DFT results

When CdSiBr6 in R-3 is calculated with PET-MAD-S 1.6 (machine-learned potential), the minimum optical phonon frequency ω_min at the Γ point (imaginary modes negative) is 47.35 cm⁻¹.
We ran MEAM (force field) on Cr3Fe5 in Cmmm and found that its minimum optical phonon frequency ω_min at the Γ point (imaginary modes negative) is 70.31 cm⁻¹.
When CdSc2SiO6 in R3 is calculated with MACE-MPA-0 (machine-learned potential), the minimum optical phonon frequency ω_min at the Γ point (imaginary modes negative) is 49.81 cm⁻¹.
When Hf2Ag in Cmmm is calculated with DFT-PBEsol, the minimum optical phonon frequency ω_min at the Γ point (imaginary modes negative) is 50.74 cm⁻¹.
We ran MACE-MPA-0 (machine-learned potential) on NbCu7 in Fm-3m and found that its minimum optical phonon frequency ω_min at the Γ point (imaginary modes negative) is 51.60 cm⁻¹.
We ran DFT-r2SCAN on AlAu5P in P4/mmm and found that its minimum optical phonon frequency ω_min at the Γ point (imaginary modes negative) is 31.90 cm⁻¹.
We ran MACE-MPA-0 (machine-learned potential) on MgPt8 in I4/mmm and found that its minimum optical phonon frequency ω_min at the Γ point (imaginary modes negative) is 76.79 cm⁻¹.
We ran PET-OMat-S (machine-learned potential) on Ni2CuSn in Pmmn and found that its minimum optical phonon frequency ω_min at the Γ point (imaginary modes negative) is 74.13 cm⁻¹.
When V2Fe3Co in P63/mmc is calculated with MACE-MPA-0 (machine-learned potential), the minimum optical phonon frequency ω_min at the Γ point (imaginary modes negative) is 66.45 cm⁻¹.
We ran DFT-PBEsol on La4Al3Cd in C2/m and found that its minimum optical phonon frequency ω_min at the Γ point (imaginary modes negative) is 55.45 cm⁻¹.
We ran PET-OMat-S (machine-learned potential) on FePdP in P4/nmm and found that its minimum optical phonon frequency ω_min at the Γ point (imaginary modes negative) is 72.79 cm⁻¹.
When YLu2Ag3 in P4/mmm is calculated with SevenNet-l3i5 (machine-learned potential), the minimum optical phonon frequency ω_min at the Γ point (imaginary modes negative) is 50.19 cm⁻¹.
When Sc3InN4 in Pm-3m (-1% biaxial strain in the (001) plane) is calculated with DFT-PBEsol, the minimum optical phonon frequency ω_min at the Γ point (imaginary modes negative) is 154.9 cm⁻¹.
When Eu4GeSTe4 in I4mm is calculated with SevenNet-0 (machine-learned potential), the minimum optical phonon frequency ω_min at the Γ point (imaginary modes negative) is -81.27 cm⁻¹.
We ran PET-OMat-S (machine-learned potential) on Zr6CrSb2 in P-62m and found that its minimum optical phonon frequency ω_min at the Γ point (imaginary modes negative) is 72.96 cm⁻¹.
We ran GFN1-xTB (tight binding) on B3AlP3As in Pmm2 and found that its minimum optical phonon frequency ω_min at the Γ point (imaginary modes negative) is 49.26 cm⁻¹.